Calculated properties

At the PBEsol on HSE06 geometries level, the silicon-boron pair (Si_C–B_C) in 4H-carborundum (4H polytype, charge 0, spin 1/2, on the quasi-cubic site of C and the quasi-cubic site of C, about C1 symmetry, nucleus: Si with 2 C at 1.85 Å, 1 B at 1.92 Å and 1 Si at 2.19 Å, 1.92 Å from the atom with the most spin) (remark: the isotropic part lacks core polarization) shows an isotropic ²⁹Si hyperfine coupling a of -8.01 MHz and an axial ²⁹Si hyperfine coupling b (A∥ = a + 2b) of -18.7 MHz.

According to r2SCAN on HSE06 geometries, Au on Si's site next to In on Si's site in diamond cubic Si (Fd-3m) (charge 0, spin 1, about C3v symmetry, nucleus: Si with 4 Si at 2.35 to 2.36 Å, 5.93 Å from the atom with the most spin, mean of 6 alike) (remark: the ground state is unsure; the isotropic part lacks core polarization) has an isotropic ²⁹Si hyperfine coupling a of -9.65 MHz and an axial ²⁹Si hyperfine coupling b (A∥ = a + 2b) of -2.07 MHz.